With ωB97X-D3(BJ), we obtain for gaseous MnCp(CO)2(PH3)⁻ (doublet, in loosely held pieces, anion of: dicarbonyl(cyclopentadienyl)(phosphine)manganese) a Mn-C distance (min.) of 1.762 Å and a Mn–P distance of 4.074 Å.